When Rb2CaMg(BO3)2 (P-3m1) is calculated with HSE06, the clamped-ion dielectric permittivity ε(∞) is 2.80, the minimum optical phonon frequency at q = 0 is 77 cm^-1 and the highest zone-centre vibrational frequency including the LO shift is 1302 cm^-1.